Calculated properties

Task: estimate the WC result for VPd3 (Pm-3m) (uniaxial [111] strain of +2.25%, laterally clamped) (remark: not the ground state).
Answer: near-Fermi-level density of states (DOS, window half-width ≈ 0.2 eV) 1.235 states/eV per atom, average vF 2.135 10⁵ m/s, spin polarization around the Fermi energy 87.12 % and maximum spin magnetic moment on a single atom 1.339 μB